{"compound": "amorphous HfO2 with 6.7×10¹⁴ OH/cm²", "system": "H2O adsorbed on a full inhibitor layer of acetylacetone (enol) (bound by Hacac + OH* → C5H7O2* + H2O; 3.3 per nm²), slab cell with a surface area of 1.19 nm²", "method": "transition-state theory on optB88-vdW//r2SCAN+rVV10", "remark": "r2SCAN+rVV10 missed its lab check on layers' densities and losses; one patch of a glass that a learned potential made", "Arrhenius activation energy of molecular desorption (250 °C) [eV]": 0.78, "log10 of the rate constant of molecular desorption in s⁻¹ (150 °C)": 6.8, "log10 of the rate constant of molecular desorption in s⁻¹ (250 °C)": 8.6, "log10 of the rate constant of molecular desorption in s⁻¹ (350 °C)": 9.8, "log10 of the rate constant of molecular desorption in s⁻¹ (450 °C)": 10.6}
{"compound": "surface dissociation step CH2C(N)N* + * → CH2CN* + N* on Ni/Si-terminated NiSi(111)", "method": "RPBE//rev-vdW-DF2", "remark": "not checked against measurements", "reaction energy (each species adsorbed separately) [eV]": -0.05}
{"compound": "polar orthorhombic ZrO2", "system": "yttrium atom occupying a zirconium lattice site", "method": "r2SCAN meta-GGA", "unpaired electrons (charge +1)": 0.0, "unpaired electrons (charge 0)": 1, "unpaired electrons (charge -1)": 0.0}
{"compound": "non-crystalline In–Ga–Zn oxide with [In]:[Ga]:[Zn] = 2:1:2", "system": "metal with the most spin at interstitial H (charge 0; with a neutral H atom or a hole on O)", "method": "r2SCAN meta-GGA", "remark": "a learned potential made the glass; the isotropic part lacks core polarization; such forms are almost never the stable ones; most sites ionize in HSE06", "isotropic ⁶⁷Zn hyperfine coupling (mean over 6 sites where that is Zn) [MHz]": -32.0, "isotropic ⁶⁷Zn hyperfine coupling (lowest of 6 sites where that is Zn) [MHz]": -55.0, "isotropic ⁶⁷Zn hyperfine coupling (highest of 6 sites where that is Zn) [MHz]": -8.0, "scatter (1σ) of the isotropic ⁶⁷Zn hyperfine coupling (over 6 sites where that is Zn) [MHz]": 24}
{"compound": "wurtzite GaN co-doped with Zn (4.17% of cation sites) and Nb (2.08% of cation sites)", "system": "stress-free, Ga45Zn2NbN48 SQS supercell, one configuration", "method": "r2SCAN meta-GGA", "remark": "the same calculation in r2SCAN+rVV10 missed its lab check", "optical permittivity perpendicular to c": 5.53, "optical permittivity along c": 5.73}
{"compound": "gas-phase oxidative addition NbCp(CO)3 + NH3 → NbH(NH2)Cp(CO)3", "method": "transition-state theory with Eckart tunneling on PBE0-D3(BJ)//ωB97X-D3(BJ)", "remark": "the same calculation in ωB97M-V missed its lab check on rates; may be far slower at low pressure", "log10 of the rate constant in cm³ molecule⁻¹ s⁻¹ (100 °C, high-pressure limit)": -17.7, "log10 of the rate constant in cm³ molecule⁻¹ s⁻¹ (200 °C, high-pressure limit)": -16.9, "log10 of the rate constant in cm³ molecule⁻¹ s⁻¹ (300 °C, high-pressure limit)": -16.3, "log10 of the rate constant in cm³ molecule⁻¹ s⁻¹ (400 °C, high-pressure limit)": -15.9}
{"compound": "the reaction ScHCp2* + H* → ScCp2* + H2* on Al/Sc-terminated Al3Sc(111)", "method": "rev-vdW-DF2", "remark": "this method missed its lab check; only an estimate, as no saddle converged", "activation barrier from the separately adsorbed reactants [eV]": 1.18}
{"compound": "AlMe3 adsorbed on α-cristobalite SiO2(101) with 4.9 NH2 per nm²", "system": "non-dissociative adsorption, θ = 0.61 nm⁻²", "method": "HSE06-D3//r2SCAN+rVV10", "remark": "not checked against measurements; the surface is metastable, as it has a lower form", "adsorption energy (against half a free Al2Me6 molecule) [eV]": -1.05}
{"compound": "surface reaction CH3CH2C_ads → CH3CHC_ads + H_ads on tetragonal MoSi2(110) terminated by both Mo and Si atoms", "method": "r2SCAN+rVV10//rev-vdW-DF2", "remark": "the same calculation in rev-vdW-DF2 missed its lab check", "activation barrier from the adsorbed reactant [eV]": 0.61}
{"compound": "aqueous HO2⁻ etch step that breaks the Si-O bond of the SiO2 model cluster Si(OSiH3)3-OH but not the etchant's O-O bond", "system": "3 additional explicit water molecules, 1 M etchant, associative mechanism", "method": "ωB97M-V/SMD//B3LYP-D4", "remark": "this method missed its lab check", "Gibbs energy of the reactant complex relative to the separated reactants (25 °C) [kJ/mol]": -17.5, "Gibbs energy of the first transition state relative to the separated reactants (Si-O forms, 25 °C) [kJ/mol]": 20.4, "Gibbs energy of the intermediate relative to the separated reactants (adduct, 25 °C) [kJ/mol]": 1.4, "Gibbs energy of the second transition state relative to the separated reactants (Si-O breaks and H transfer, 25 °C) [kJ/mol]": 57.1, "Gibbs energy of the product complex relative to the separated reactants (25 °C) [kJ/mol]": 0.7}
{"compound": "otherwise H-covered Si(110)", "system": "band of the Si-H stretch of SiH bonded to three Si (one mode per cell) at the reacting site before the step SiH3CH3(g) → SiH2CH3* + H* (at two bonded surface atoms (bare Si and bare Si)), 1.3 nm² cell", "method": "rev-vdW-DF2", "mean length of the stretching bonds [Å]": 1.506}
{"compound": "yttrium-doped Hf0.5Zr0.5O2 in the polar Pca2_1 phase, Y on 6.25% of cation sites with compensating V_O on 1.56% of O sites", "system": "film orientation (001), biaxial strain +3%, one Hf15Zr15Y2O63 SQS, switching path: uniform, via Pbcm, oxygen through the cation planes", "method": "DFT-LDA", "remark": "not checked against measurements", "switching barrier [meV per formula unit]": 140.7, "energy of the reversed state relative to the start, with the dopants left in place [meV per formula unit]": 4.3, "spontaneous polarization (half the charge switched along c) [μC/cm²]": 68.5}
{"compound": "second transition state in the aqueous cleavage of the Si-O bond of Si(OH)3-OAs(OH)2 (a cluster model of arsenic-doped oxide) by HF", "system": "3 further explicit waters, etchant at 1 mol/L, associative path; at this point: Si-O breaks and H transfer", "method": "B3LYP-D4/C-PCM", "Si-O distance (bond to the leaving group) [Å]": 1.913, "magnitude of the imaginary frequency [cm-1]": 751}
{"compound": "amorphous InGaZnO4", "system": "Zn atom (neighbours O at 1.92, 1.92, 2.09 and 2.32 Å; nearest metal Zn at 2.83 Å; 2.21 Å from the defect) at an O vacancy (charge +1; the missing O was bonded to 1 In, 1 Ga and 2 Zn; nearest metals Ga at 1.9 Å, Zn at 2.2 Å, Zn at 2.3 Å, In at 2.4 Å and Zn at 3.3 Å)", "method": "r2SCAN meta-GGA", "remark": "not checked against measurements; a learned potential made the glass; it may ionize in a larger cell; the isotropic part lacks core polarization; this form is never the stable one in HSE06", "isotropic ⁶⁷Zn hyperfine coupling [MHz]": 29.3, "principal ⁶⁷Zn hyperfine value (smallest in size) [MHz]": 23.8, "principal ⁶⁷Zn hyperfine value (middle in size) [MHz]": 27.8, "principal ⁶⁷Zn hyperfine value (largest in size) [MHz]": 36.1}
{"compound": "formation of the InCl(OH)⁺/Cl⁻ ion pair in electron collisions with free InCl2(OH) molecules", "method": "B2GP-PLYP-D3(BJ)//ωB97X-D3(BJ)", "remark": "not checked against measurements", "thermochemical threshold energy at 0 K [eV]": 8.07}
{"compound": "pristine Ru(0001)", "system": "surface Ru atom (bonded to 9 Ru, and to I of the adsorbate; level with the adsorbate-free surface's top heavy atom; one of 8 alike) beside intact adsorbed HfI4, surface coverage 0.99 nm⁻²", "method": "RPBE ΔSCF on r2SCAN+rVV10 geometries", "remark": "its lab check passed, but had no case like this; partly dissociated, with a bond stretched by over 18%", "core-level Ru 3d5/2 binding energy (from the Fermi level, calibrated to one measured line) [eV]": 279.67, "core-level Ru 3d5/2 binding-energy shift (relative to the substrate's own line) [eV]": -0.32}
{"compound": "In2O3 (amorphous)", "system": "In atom (neighbours O at 2.04, 2.14, 2.15 and 2.16 Å; nearest metal In at 3.21 Å; 2.18 Å from the defect) at an O vacancy (charge +1; the missing O was bonded to 4 In; nearest metals In at 2.0 Å, In at 2.2 Å, In at 2.3 Å, In at 2.7 Å and In at 3.4 Å)", "method": "r2SCAN meta-GGA", "remark": "a learned potential made the glass; it may ionize in a larger cell; this form is never the stable one in HSE06", "net s spin on the atom (in its PAW sphere) [electrons]": 0.029, "net p spin on the atom (in its PAW sphere) [electrons]": 0.024, "net d spin on the atom (in its PAW sphere) [electrons]": 0.007}
{"compound": "Cl_Se–V_Se complex with both defects in the same Se plane of free-standing monolayer 2H-WSe2", "method": "rev-vdW-DF2", "remark": "not checked against measurements", "formation energy when neutral (from Cl2 gas and solid Se) [eV]": 3.27}
{"compound": "dissociation of adsorbed Rh(CH2CHCH2)2 into adsorbed Rh(CH2CHCH2)(CH2CHCH) and an adsorbed H atom on Si-terminated MnP-type RhSi(011) (axes b < a < c)", "method": "rev-vdW-DF2", "remark": "this method missed its lab check", "activation barrier from the adsorbed reactant [eV]": 0.75}
{"compound": "bare Mo(110) surface", "system": "reaction Ti(NMe2)4 → Ti(NMe2)3* + NMe2* (Ti(NMe2)4 = tetrakis(dimethylamido)titanium), in-plane cell area 1.12 nm², pressure of the gas 10 Pa", "method": "transition-state theory on optB88-vdW//r2SCAN+rVV10", "remark": "r2SCAN+rVV10 missed its lab check on sticking probabilities; with estimated vibrations", "log10 of the rate constant of the reaction from the adsorbed state in s⁻¹ (250 °C)": 8.5}
{"compound": "reaction Ru(CO)* → Ru* + CO* on Ru/Si-terminated CsCl-type RuSi(110)", "method": "harmonic transition-state theory on rev-vdW-DF2", "remark": "this method missed its lab check on barriers", "log10 of the forward rate constant in s⁻¹ (200 °C)": 7.4, "log10 of the forward rate constant in s⁻¹ (300 °C)": 8.2, "log10 of the forward rate constant in s⁻¹ (400 °C)": 8.8, "log10 of the backward rate constant in s⁻¹ (300 °C, per site at unit coverages)": 10.5}
{"compound": "protolytic elimination of HBr from MoO2Br2 + CH3OH to form MoO2(CH3O)Br in the gas phase", "method": "CCSD(T)//ωB97X-D3(BJ)", "remark": "the same calculation in ωB97M-V missed its lab check on activation energies; its basis overbinds saddles with such heavy atoms, so the barrier is probably too low", "activation enthalpy at 298 K (from separated reactants, singlet path) [kJ/mol]": 31.3}
{"compound": "unimolecular decomposition of the free InClI cation to Cl + InI⁺", "method": "ωB97M-V//ωB97X-D3(BJ)", "remark": "not checked against measurements", "dissociation energy at 0 K [eV]": 3.09}
{"compound": "MgO", "space_group": "Fm-3m", "system": "pure shear stress on the (111) plane in the [-1-12] direction", "method": "r2SCAN meta-GGA", "true shear stress (at 1.4% shear strain) [GPa]": 1.71, "true shear stress (at 3.5% shear strain) [GPa]": 4.17, "true shear stress (at 7% shear strain) [GPa]": 7.89, "true shear stress (at 10.5% shear strain) [GPa]": 11.1, "true shear stress (at 14% shear strain) [GPa]": 13.5}
{"compound": "gaseous Al(N(CH3)2)2Cl", "system": "partial pressure 10 Pa in 100 Pa of N2", "method": "unimolecular rate theory on ωB97M(2)//PBE0-D3(BJ)", "remark": "the same calculation in ωB97M-V missed its lab check on main-group rates", "log10 of the total one-step unimolecular decomposition rate in s⁻¹ (100 °C)": -12.0, "log10 of the total one-step unimolecular decomposition rate in s⁻¹ (200 °C)": -6.6, "log10 of the total one-step unimolecular decomposition rate in s⁻¹ (300 °C)": -3.1, "log10 of the total one-step unimolecular decomposition rate in s⁻¹ (400 °C)": -0.6, "temperature at which the total one-step unimolecular decomposition rate reaches 0.01 s⁻¹ [°C]": 340}
{"compound": "bare Cu(111) surface", "system": "reaction RuO4 → RuO3* + O* at a full inhibitor layer of pivalic acid (bound by tBuCOOH → C5H9O2* + ½ H2; 3.4 per nm²), slab cell with a surface area of 1.48 nm²", "method": "r2SCAN+rVV10", "remark": "not checked against measurements; from a constrained structure, not a true saddle; the inhibitors move aside, over an unknown barrier", "transition-state energy (relative to the separated reactants) [eV]": -2.87, "activation barrier (from the adsorbed state) [eV]": 0.77, "shift of the transition-state energy by the inhibitor (inhibited less uninhibited surface, each at its best site) [eV]": -0.06}
{"compound": "β-Si3N4", "space_group": "P63/m", "system": "Ge on Si's site next to O on N's site, charge +1, on the N site with 3 Si at 1.73 Å, atom: O with 2 Si at 1.76 to 1.77 Å and 1 Ge at 1.93 Å, part of the defect", "method": "HSE06 ΔSCF on r2SCAN geometries", "remark": "such values missed their lab check", "core-level O 1s binding-energy shift (relative to O on N's site at charge +1) [eV]": -0.30}
{"compound": "the gas-phase reaction GaCp + H2O → Ga(OH) + CpH", "method": "transition-state theory on PBE0-D3(BJ)", "remark": "not checked against measurements; the barrier from the reactants' complex may be much higher", "log10 of the rate per molecule in s⁻¹ under 100 Pa of the co-reactant (200 °C)": -3.6, "log10 of the rate per molecule in s⁻¹ under 100 Pa of the co-reactant (300 °C)": -2.4, "log10 of the rate per molecule in s⁻¹ under 100 Pa of the co-reactant (400 °C)": -1.5}
{"compound": "one Ti atom on free-standing 1L 1H-MoS2 with a 21.8°-misoriented 5-7 tilt boundary with Mo-Mo bonds", "method": "r2SCAN+rVV10", "remark": "not checked against measurements; assumes that the spin changes freely; leaving the opening costs more", "barrier to pass through the sheet from where it lands [eV]": 1.13}
{"compound": "aqueous Ge-H bond breaking on germanium (GeH(GeH3)2-H cluster) with HCl as the etching species", "system": "microsolvated by 3 additional H2O, c(preassociated etchant) = 1 mol/L, direct path without an adduct", "method": "ωB97M-V/C-PCM//B3LYP-D4", "remark": "this method missed its lab check; ωB97M-V's barriers for Ge and SiGe are far above those from measured etch rates", "Gibbs energy barrier at 25 °C (largest rise from the reactants or any minimum reached first) [kJ/mol]": 121.3, "log10 of the Eyring rate per bond in s⁻¹ (25 °C, 1 mol/L of preassociated etchant)": -8.5}
{"compound": "the reaction Rh(C2H4)2(Cp)* → Rh(C2H4)(Cp)* + C2H4* on Rh(111) precovered with 1.3 (Cp) per nm²", "system": "1.57 nm² cell", "method": "harmonic transition-state theory on optB88-vdW//rev-vdW-DF2", "remark": "the same calculation in rev-vdW-DF2 missed its lab check on clean surfaces' barriers; may be too fast, as any rise to the separated fragments isn't counted", "log10 of the forward rate constant in s⁻¹ (200 °C)": 5.2, "log10 of the forward rate constant in s⁻¹ (300 °C)": 7.0, "log10 of the forward rate constant in s⁻¹ (400 °C)": 8.2}
{"compound": "gaseous GaMe2(SH)", "system": "name: dimethyl(sulfanyl)gallium", "method": "ωB97M-V without VV10//ωB97X-D3(BJ)", "remark": "not checked against measurements", "mean static electronic polarizability [Å³]": 11.6}